Calculated properties

- hexagonal Ru-Rh compound RuRh3 [P6_3/mmc]: HSE (remark: doubtful: it includes the strain energy of another functional's geometry) ΔH_f 0.09 eV atom⁻¹
- Al3GaSb3As [R3m]: LDA ΔH_f -0.20 eV atom⁻¹
- NaFe2BiO6 [R3], neutral Bi vacancy, 40-atom cell: PBEsol+DMFT largest long-lived d-shell local moment in the paramagnetic state 3.496 μ_B, maximum instantaneous local moment of a d shell 3.696 μ_B
- Pd8CdGa3 [P1]: r²SCAN atomic volume 15.2 Å³/atom
- trigonal Li2TeF6(10-10) slab [P-31m], 13.1 Å thick film: GGA-PBEsol surface energy σ 0.26 J/m^2
- monoclinic Y-Sc compound Y3Sc2(001) slab [C2/c], 8.3 Å thick film: PET-MAD-S 1.6 (machine-learned potential) surface energy σ 1.30 J/m^2
- Bi5SbSe3Te6, neutral vacant tellurium site (site 5 of 6) in a sheet, supercell of 30 atoms: HISS+SOC (remark: doubtful) ionisation energy 5.32 eV
- hexagonal TaNb3C2N2 [P-6m2]: BEEF-vdW mean density of states in a window of roughly ±0.4 eV centred on E_F 0.390 states/eV per atom
- YCu3Se3 [R-3], Mg substituting for Cu, 1 in 12: LDA (remark: doubtful) cell spin magnetic moment 0.000 μ_B, largest on-site spin moment 0.000 μ_B
- MgTiF6 [Fm-3m], Cu substituting for Mg, 1 in 8: r²SCAN a-axis lattice constant 7.692 Å, average distance from the impurity site to the 6 nearest atoms 1.987 Å, change in cell volume per atom 0.188 %
- AgCu2Al [P4mm], neutral Ag-on-Cu antisite (8-fold site), 32-atom cell, from the pure elements: HSE (remark: doubtful: it includes the strain energy of another functional's geometry) ΔE_f 0.59 eV
- tetragonal Mg-Zr-Ni-Bi compound MgZrNi2Bi2(110) slab [I-42d], 10.9 Å thick film: vdW-DF3-opt2 electron work function 4.20 eV
- monoclinic FeAsO4(010) slab [P2_1/c], 12.2 Å thick film: HISS (remark: not the ground state) calculated band-gap energy 4.56 eV
- tetragonal Mn-Rh-Co compound Mn4RhCo3 [I4/mmm]: GGA-PBEsol atomic volume 11.7 Å³/atom
- orthorhombic MgNb2S4 (magnesium niobium sulfide) [Pnnm]: HISS calculated band-gap energy 1.07 eV
- cinnabar (HgS) [P3221], W substituting for Hg, 1 in 12: r²SCAN0 calculated HOMO-LUMO gap 0.000 eV, cell spin magnetic moment 2 μ_B, largest on-site spin moment 1.781 μ_B
- trigonal Rh-Ni compound Rh7Ni2 [P-31m], substitutional iron impurity at the nickel site, site fraction 1/6: GGA-PBEsol mean density of states in a window of roughly ±0.4 eV centred on E_F 1.493 states/eV per atom, degree of spin polarisation around E_F 3.60 %, cell spin magnetic moment 5.33 μ_B, largest on-site spin moment 2.766 μ_B
- tetragonal La-Sc-Zn compound LaSc5Zn4(101) slab [P4/mmm], 9.8 Å thick film: HSE electron work function 3.48 eV
- rhombohedral YScCSe [R3m]: GW (G0W0@r²SCAN) calculated band-gap energy 0.75 eV
- Hf5TiC3N3 [P3m1]: HISS mean density of states in a window of roughly ±0.4 eV centred on E_F 0.194 states/eV per atom
- Si3C [R3], neutral Si-on-C antisite (site 3 of 3), 48-atom cell: r²SCAN maximum host-atom displacement 0.315 Å
- tetragonal CsRbH2Cl4(100) slab [I422], 10.7 Å thick film: SG4 (remark: doubtful: it includes the strain energy of another functional's geometry) surface energy σ 0.08 J/m^2
- CaGa2As2O7 [R32]: GGA-PBEsol ΔH_f -1.86 eV atom⁻¹
- tetragonal Mo5Si3: GGA-PBEsol mean density of states in a window of roughly ±0.4 eV centred on E_F 0.645 states/eV per atom